At the r2SCAN meta-GGA level, Mg3ScN3 (P63/mmc) shows a computed min. direct gap of 2.69 eV.

At the r²SCAN+rVV10 level, CO2 (R-3m, No. 166) shows a computed min. direct gap of 8.18 eV.

According to r²SCAN+U, FeInO3 (P63/mmc) has a computed min. direct gap of 2.03 eV.

According to HSE06 hybrid DFT, MgMnO2 (R-3m, No. 166) has a computed min. direct gap of 3.64 eV.

According to HSE06 hybrid DFT, VO (Pmmn, No. 59) has a computed min. direct gap of 3.59 eV, a density of 5.64 g/cm³ and an energy above the convex hull of competing phases of -39 meV per atom. Experiment gives VO (rock salt, Fm-3m) a density of 5.55 g/cm³ (298.15 K, highly defective lattice, about 15% below X-ray density, pyknometry).

At the r2SCAN meta-GGA level, SrTaSO7 (C2/m, No. 12) shows a computed min. direct gap of 2.64 eV.

According to HSE06 hybrid DFT, zincblende MgSe has a computed min. direct gap of 3.62 eV and a computed SOC-corrected band gap of 3.49 eV. In the lab, MgSe (F-43m) shows a band gap of 4.05 eV (zinc blende, 300 K) and a band gap of 4.0 eV (zincblende).

At the HSE06+D3 level, BiCo2GaO5 (Pca2_1, No. 29) shows a computed min. direct gap of 2.75 eV and a density of 6.89 g/cm³.